Calculated properties

HSE06 ΔSCF on r²SCAN geometries run on wurtzite zinc monoxide, substitutional yttrium on the zinc site (Y_Zn), charge +1, atom: O with 3 Zn at 2.00 Å and 1 Y at 2.15 Å, 2.2 Å from the defect (remark: such values missed their lab check) finished: core-level O 1s binding-energy shift (relative to the perfect crystal) = 0.60 eV
r²SCAN ΔSCF on r²SCAN+rVV10 geometries run on bare Al(111), O atom (bonded to C, and to Al of the surface) of intact adsorbed acetic acid, coverage 0.91 per nm² (remark: not checked against measurements) finished: core-level O 1s binding-energy shift (relative to O bonded to C in gaseous AcOH, after adding the adsorbate-free surface's work function) = -3.06 eV, initial-state part of the O 1s shift (relative to O bonded to C in gaseous AcOH, after adding the adsorbate-free surface's work function) = 0.28 eV, final-state (screening) part of the O 1s shift (relative to O bonded to C in gaseous AcOH, after adding the adsorbate-free surface's work function) = -3.34 eV
PBEsol ΔSCF on r²SCAN geometries run on bixbyite diindium trioxide (space group Ia-3), substitutional titanium on the indium site (Ti_In), charge +1, on the In site with 6 O at 2.13 to 2.23 Å, atom: O with 1 Ti at 1.97 Å and 3 In at 2.22 to 2.32 Å, 2.0 Å from the defect (remark: such values missed their lab check) finished: core-level O 1s binding-energy shift (relative to the perfect crystal) = 0.38 eV
RPBE ΔSCF on r²SCAN+rVV10 geometries run on pristine CoSi2(111) terminated by a complete Si–Co–Si triple layer, O atom (bonded to C, and to Si of the surface) of intact adsorbed COS, coverage 0.91 per nm² (remark: not checked against measurements; at best metastable, as a reacted form is lower) finished: core-level O 1s binding-energy shift (relative to O bonded to C in gaseous COS, after adding the adsorbate-free surface's work function) = -3.64 eV
PBEsol ΔSCF on r²SCAN geometries run on hafnium zirconate (HfZrO4) (space group Pc), substitutional sulfur on the oxygen site (S_O), polar orthorhombic phase, Hf and Zr in alternate (001) planes, charge 0, on the O site with 2 Hf at 2.04 to 2.14 Å and 1 Zr at 2.17 Å, atom: O with 2 Hf at 2.07 to 2.14 Å and 2 Zr at 2.20 to 2.29 Å, 4.2 Å from the defect (remark: such values missed their lab check) finished: core-level O 1s binding-energy shift (relative to the same site in the perfect crystal) = 0.22 eV, core-level O 1s binding-energy shift (relative to the mean over O's sites in the perfect crystal) = 0.44 eV
r²SCAN ΔSCF run on amorphous indium gallium zinc oxide with an atomic ratio of In:Ga:Zn = 2:2:1, O atom (neighbours Ga at 1.82 Å (which has 4 O), Ga at 1.86 Å (4 O), In at 2.16 Å (4 O); 2.82 Å from the defect) at interstitial H (charge -1; as H on metal; nearest metals In at 1.7 Å, Ga at 2.5 Å, Ga at 2.6 Å, Zn at 3.2 Å and Ga at 3.3 Å) (remark: not checked against measurements; a learned potential made the glass; usually not the lowest form at this charge; includes a lasting rearrangement of the glass; without the cell's charged background, about 0.2 eV higher per unit of positive charge) finished: core-level O 1s binding-energy shift (relative to its element's mean in the defect-free film) = 0.01 eV
HSE06 ΔSCF on r²SCAN geometries run on amorphous In-Ga-Zn oxide (In:Ga:Zn = 2:1:1), O atom (neighbours Zn at 1.91 Å (which has 3 O), Zn at 1.97 Å (4 O), In at 2.15 Å (5 O), Zn at 2.19 Å (5 O)), defect-free, quenched sample 7 (remark: not checked against measurements; a learned potential made the glass) finished: core-level O 1s binding-energy shift (relative to its element's mean in the defect-free film) = 0.17 eV
HSE06 ΔSCF on r²SCAN geometries run on amorphous In-Ga oxide (In:Ga = 3:1), O atom (neighbours In at 2.07 Å (which has 6 O), In at 2.10 Å (6 O), In at 2.10 Å (5 O); 2.62 Å from the defect) at interstitial H (charge -1; as H on metal; nearest metals In at 1.8 Å, In at 2.1 Å, In at 3.1 Å, In at 3.5 Å and In at 3.7 Å) (remark: not checked against measurements; a learned potential made the glass; usually not the lowest form at this charge; without the cell's charged background, about 0.2 eV higher per unit of positive charge) finished: core-level O 1s binding-energy shift (relative to its element's mean in the defect-free film) = -0.78 eV
r²SCAN ΔSCF run on TiN(001)/amorphous ZrO2/TiN(001) with an excess of 5.2 O atoms nm⁻², added O atom (bonded to 2 Ti at 1.86 to 2.08 Å and 1 Zr at 1.99 Å; 1.7 Å into the amorphous ZrO2 from the electrode's outer plane) at interstitial O (1.7 Å into the amorphous ZrO2 from the electrode's outer plane) in a stack (remark: atoms' shifts narrowly missed their lab check; one small model of the interface; includes a wider rearrangement of the stack; atoms move off their sites; the shift's zero is unsure by a few tenths of an eV) finished: core-level O 1s binding-energy shift (relative to the mean line 3 to 5.5 Å from the metal in the amorphous ZrO2 without the defect) = -0.40 eV
r²SCAN ΔSCF run on monoclinic zirconium(IV) oxide, substitutional germanium on the zirconium site (Ge_Zr), charge -2, atom: O with 1 Ge at 1.96 Å and 2 Zr at 2.03 to 2.13 Å, 2.0 Å from the defect (remark: such values missed their lab check) finished: core-level O 1s binding-energy shift (relative to the same site in the perfect crystal) = -0.47 eV, core-level O 1s binding-energy shift (relative to the mean over O's sites in the perfect crystal) = -0.69 eV, initial-state part of the O 1s shift (relative to the same site in the perfect crystal) = -0.37 eV, final-state (screening) part of the O 1s shift (relative to the same site in the perfect crystal) = -0.10 eV
HSE06 ΔSCF on r²SCAN+rVV10 geometries run on OH-covered 4H-SiC (0001) face (one OH per topmost silicon atom), O atom (bonded to O and Si of the surface) of reacted atomic O (turned into HO2 (with OH from the slab, on Si)), coverage 1.02 per nm² (remark: not checked against measurements; an idealized termination; other products may be lower; less sure, as electrons probably drifted into a level that the hole pulls down) finished: core-level O 1s binding-energy shift (relative to O bonded to 2 H in gaseous H2O) = -2.26 eV
PBEsol ΔSCF on r²SCAN+rVV10 geometries run on α-cristobalite SiO2(101) with 2.4 OSiMe3 and 2.4 OH per nm², O atom (in a molecule with no bond to the surface; bonded to H and C; donating an H bond to O) of intact adsorbed acetic acid, coverage 0.61 per nm² (remark: not checked against measurements; one of several forms of this termination; at best metastable, as a reacted form is lower) finished: core-level O 1s binding-energy shift (relative to O bonded to H and C in gaseous AcOH) = -1.61 eV
r²SCAN ΔSCF on HSE06 geometries run on amorphous Al2O3 capped with amorphous HfO2, O atom (bonded to 1 Al at 1.84 Å and 2 Hf at 2.08 to 2.12 Å; 2.8 Å from the defect's centre; 1.7 Å into the amorphous HfO2 from the interface) at an O vacancy (charge +1; spin moment 1 μB; 3.1 Å into the amorphous HfO2 from the interface) in a stack (remark: atoms' shifts narrowly missed their lab check; one small model of the interface; the mean of any spin-split line) finished: core-level O 1s binding-energy shift (relative to the same atom without the defect) = 0.25 eV
HSE06 ΔSCF on r²SCAN geometries run on amorphous indium gallium zinc oxide with an atomic ratio of In:Ga:Zn = 1:3:2, O atom (of a hydroxyl; neighbours Ga at 1.86 Å (which has 4 O), In at 2.13 Å (5 O); H at 0.973 Å; 0.97 Å from the defect) at interstitial H (charge +1; as a hydroxyl; nearest metals Ga at 2.3 Å, Zn at 2.7 Å, In at 2.7 Å, Ga at 2.9 Å and In at 2.9 Å) (remark: a learned potential made the glass; without the cell's charged background, about 0.2 eV higher per unit of positive charge) finished: core-level O 1s binding-energy shift (relative to its element's mean in the defect-free film) = 1.97 eV
r²SCAN ΔSCF run on amorphous indium zinc oxide with an atomic In:Zn ratio of 5:1, hydroxyl's O at interstitial H (charge -1; with two electrons trapped on metals) (remark: a learned potential made the glass; without the cell's charged background, about 0.2 eV higher per unit of positive charge; most sites may ionize in a larger cell; most sites include a lasting rearrangement of the glass; most sites are probably less stable than at charge +1) finished: core-level O 1s binding-energy shift (relative to its element's mean in the defect-free film, mean over 8 sites) = 1.15 eV, core-level O 1s binding-energy shift (relative to its element's mean in the defect-free film, lowest of 8 sites) = 0.44 eV, core-level O 1s binding-energy shift (relative to its element's mean in the defect-free film, highest of 8 sites) = 1.52 eV
HSE06 ΔSCF on r²SCAN geometries run on non-crystalline InGaZnO4, O atom (neighbours Ga at 1.82 Å (which has 4 O), Ga at 1.84 Å (4 O), Zn at 2.05 Å (6 O); 2.88 Å from the defect) at an O vacancy (charge 0; the missing O was bonded to 2 Ga and 1 Zn; nearest metals Ga at 1.1 Å, Zn at 2.1 Å, Ga at 2.8 Å, Ga at 3.0 Å and Ga at 3.2 Å) (remark: not checked against measurements; a learned potential made the glass) finished: core-level O 1s binding-energy shift (relative to its element's mean in the defect-free film) = 0.12 eV
r²SCAN ΔSCF run on monoclinic hafnium(IV) oxide (space group P21/c), substitutional copper on the hafnium site (Cu_Hf), charge -3, atom: O with 2 Hf at 1.95 to 2.02 Å and 1 Cu at 1.97 Å, 2.0 Å from the defect (remark: such values missed their lab check) finished: core-level O 1s binding-energy shift (relative to the same site in the perfect crystal) = -1.01 eV, core-level O 1s binding-energy shift (relative to the mean over O's sites in the perfect crystal) = -1.26 eV, initial-state part of the O 1s shift (relative to the same site in the perfect crystal) = -0.91 eV, final-state (screening) part of the O 1s shift (relative to the same site in the perfect crystal) = -0.10 eV
HSE06 ΔSCF run on amorphous SiO2 capped with amorphous Al2O3, O atom (bonded to 1 Si at 1.60 Å and 1 Al at 1.73 Å with an angle of 109°; 4.7 Å from the defect's centre; 0.5 Å into the amorphous Al2O3 from the interface) at an O vacancy (charge 0; 1.7 Å into the amorphous SiO2 from the interface) in a stack (remark: atoms' shifts narrowly missed their lab check; one small model of the interface) finished: core-level O 1s binding-energy shift (relative to the same atom without the defect) = 0.04 eV
PBEsol ΔSCF on HSE06 geometries run on SiO2 on Si(001) under 1.5% biaxial tension, O atom (bonded to 2 Si at 1.56 to 1.75 Å with an angle of 161°; 2.3 Å from the defect's centre; 4.9 Å into the amorphous SiO2 from the interface) at interstitial H (charge -1; 5.3 Å into the amorphous SiO2 from the interface) in a stack (remark: atoms' shifts narrowly missed their lab check; one small model of the interface) finished: core-level O 1s binding-energy shift (relative to the same atom without the defect) = -2.60 eV, initial-state part of the O 1s shift (relative to the same atom without the defect) = -2.44 eV, final-state (screening) part of the O 1s shift (relative to the same atom without the defect) = -0.16 eV
r²SCAN ΔSCF on r²SCAN+rVV10 geometries run on β-Si3N4(0001) with 6.0 F and 6.0 NH per nm², O atom (in C4H12HfO4; bonded to C and Hf; one of 2 alike) of reacted Hf(OMe)4 (turned into C4H12FHfO4 (with F from the slab, on Si)), coverage 0.67 per nm² (remark: not checked against measurements; other products may be lower) finished: core-level O 1s binding-energy shift (relative to O bonded to C and Hf in gaseous Hf(OMe)4) = -0.69 eV, initial-state part of the O 1s shift (relative to O bonded to C and Hf in gaseous Hf(OMe)4) = 0.09 eV, final-state (screening) part of the O 1s shift (relative to O bonded to C and Hf in gaseous Hf(OMe)4) = -0.78 eV
r²SCAN ΔSCF run on amorphous indium gallium zinc oxide with an atomic ratio of In:Ga:Zn = 1:4:1, O atom (neighbours Ga at 1.87 Å (which has 4 O), Ga at 1.92 Å (4 O), Ga at 2.12 Å (5 O); 3.95 Å from the defect) at an O vacancy (charge +2; the missing O was bonded to 1 In and 2 Ga; nearest metals Ga at 2.4 Å, In at 2.5 Å, Ga at 2.9 Å, Ga at 2.9 Å and Ga at 3.3 Å) (remark: not checked against measurements; a learned potential made the glass; without the cell's charged background, about 0.2 eV higher per unit of positive charge) finished: core-level O 1s binding-energy shift (relative to its element's mean in the defect-free film) = 0.23 eV
r²SCAN ΔSCF run on Si2N2O (space group Cmc21), O on N's site next to a vacancy of Si, charge -1, atom: O with 2 Si at 1.62 to 1.63 Å, part of the defect (remark: such values missed their lab check) finished: core-level O 1s binding-energy shift (relative to the perfect crystal) = -0.30 eV, initial-state part of the O 1s shift (relative to the perfect crystal) = -0.42 eV, final-state (screening) part of the O 1s shift (relative to the perfect crystal) = 0.12 eV
r²SCAN ΔSCF on r²SCAN+rVV10 geometries run on Si(111), with one H on each top Si atom, O atom (in C2H5O2; bonded to H and C) of reacted acetic acid (turned into C2H5O2 (with H from the slab, on Si)), coverage 0.87 per nm² (remark: not checked against measurements; other products may be lower) finished: core-level O 1s binding-energy shift (relative to O bonded to H and C in gaseous AcOH) = -2.41 eV, initial-state part of the O 1s shift (relative to O bonded to H and C in gaseous AcOH) = -0.57 eV, final-state (screening) part of the O 1s shift (relative to O bonded to H and C in gaseous AcOH) = -1.84 eV
PBEsol ΔSCF on r²SCAN+rVV10 geometries run on Ru(0001) with 1 ML of H in fcc sites, O atom (bonded to 3 Ru of the surface; accepting an H bond from O) of reacted O3 (split into H2O2 (with H2 from the slab, on Ru) and O (on Ru)), coverage 0.99 per nm² (remark: not checked against measurements; other products may be lower) finished: core-level O 1s binding-energy shift (relative to O bonded to O in gaseous O3, after adding the adsorbate-free surface's work function) = -6.55 eV
LAK ΔSCF on r²SCAN geometries run on amorphous In-Zn oxide (In:Zn = 1:1), O atom (neighbours Zn at 2.00 Å (which has 4 O), Zn at 2.03 Å (4 O), Zn at 2.07 Å (4 O), In at 2.21 Å (6 O); 3.42 Å from the defect) at an O vacancy holding one H (charge +1; as H on metal; the missing O was bonded to 1 In and 3 Zn; nearest metals Zn at 1.9 Å, In at 1.9 Å, Zn at 2.1 Å, Zn at 2.6 Å and Zn at 3.3 Å) (remark: not checked against measurements; a learned potential made the glass; without the cell's charged background, about 0.2 eV higher per unit of positive charge) finished: core-level O 1s binding-energy shift (relative to its element's mean in the defect-free film) = 0.19 eV
PBEsol ΔSCF on HSE06 geometries run on Al2O3 on (0001) Al0.25Ga0.75N, O atom (bonded to 3 Al at 1.81 to 1.97 Å; 3.2 Å into the amorphous Al2O3 from the interface at the N face (000-1) of Al0.25Ga0.75N) in a stack (remark: atoms' shifts narrowly missed their lab check; one small model of the interface; the glass has partly ordered) finished: core-level O 1s binding-energy shift (relative to the mean line inside the amorphous Al2O3) = -0.38 eV, initial-state part of the O 1s shift (relative to the mean line inside the amorphous Al2O3) = -0.16 eV, final-state (screening) part of the O 1s shift (relative to the mean line inside the amorphous Al2O3) = -0.22 eV
r²SCAN ΔSCF run on amorphous HfO2 between TiN(001) electrodes, O atom (bonded to 1 Al at 1.86 Å and 2 Hf at 2.02 to 2.14 Å; bonded to the added Al; 2.1 Å into the amorphous HfO2 from the electrode's outer plane) at Al on Ti's site (0.3 Å outside the electrode's outer plane) in a stack (remark: atoms' shifts narrowly missed their lab check; one small model of the interface; the stack has a lower, rebuilt form; the shift's zero is unsure by a few tenths of an eV) finished: core-level O 1s binding-energy shift (relative to the mean line 3 to 5.5 Å from the metal in the amorphous HfO2 without the defect) = -0.26 eV
LAK ΔSCF on r²SCAN geometries run on amorphous indium zinc oxide with an atomic In:Zn ratio of 1:3, O atom (neighbours In at 2.08 Å (which has 5 O), Zn at 2.12 Å (5 O), Zn at 2.15 Å (4 O), In at 2.21 Å (5 O); 2.87 Å from the defect) at an O vacancy (charge +2; the missing O was bonded to 2 In and 2 Zn; nearest metals In at 1.6 Å, Zn at 2.8 Å, In at 2.8 Å, Zn at 3.2 Å and Zn at 3.2 Å) (remark: not checked against measurements; a learned potential made the glass; includes a lasting rearrangement of the glass; without the cell's charged background, about 0.2 eV higher per unit of positive charge) finished: core-level O 1s binding-energy shift (relative to its element's mean in the defect-free film) = 0.29 eV
PBEsol ΔSCF on r²SCAN+rVV10 geometries run on bare, unpassivated (100) TiN, O atom (bonded to C, and to Ti of the surface) of intact adsorbed acetone, coverage 0.86 per nm² (remark: not checked against measurements) finished: core-level O 1s binding-energy shift (relative to O bonded to C in gaseous acetone, after adding the adsorbate-free surface's work function) = -4.42 eV
r²SCAN ΔSCF run on amorphous In-Ga-Zn oxide (In:Ga:Zn = 5:1:6), O atom (neighbours Zn at 1.92 Å (which has 4 O), In at 2.15 Å (5 O), In at 2.25 Å (6 O), In at 2.33 Å (6 O)), defect-free, quenched sample 4 (remark: not checked against measurements; a learned potential made the glass) finished: core-level O 1s binding-energy shift (relative to its element's mean in the defect-free film) = 0.10 eV
HSE06 ΔSCF run on HfO2/SiO2 on Si(001) (model 2), O atom (bonded to 2 Si at 1.61 to 1.72 Å with an angle of 159°; 1.7 Å from the defect's centre; 0.1 Å into the amorphous SiO2 from the Si/SiO2 interface at the channel's upper face) at a Si dangling bond (backed by two Si and one O) (charge -1; 0.2 Å into the Si from the Si/SiO2 interface at the channel's upper face) in a stack (remark: atoms' shifts narrowly missed their lab check; one small model of the interface) finished: core-level O 1s binding-energy shift (relative to the same atom without the defect) = -1.11 eV
r²SCAN ΔSCF run on amorphous Ga-Zn oxide (Ga:Zn = 1:5), random atom, defect-free (remark: not checked against measurements; a learned potential made the glass) finished: core-level O 1s binding-energy shift (relative to its element's mean in the defect-free film, highest of 16 sites) = 0.69 eV, scatter (1σ) of the core-level O 1s binding-energy shift (over 16 sites) = 0.30 eV, core-level O 1s binding-energy shift (relative to its element's mean in the defect-free film, mean over the 8 sites where it's bonded to 1 Ga and 3 Zn) = 0.13 eV, core-level O 1s binding-energy shift (relative to its element's mean in the defect-free film, mean over the 4 sites where it's bonded to 4 Zn) = 0.07 eV, core-level Zn 2p binding-energy shift (relative to its element's mean in the defect-free film, mean over 4 sites) = 0.29 eV, core-level Zn 2p binding-energy shift (relative to its element's mean in the defect-free film, lowest of 4 sites) = -0.09 eV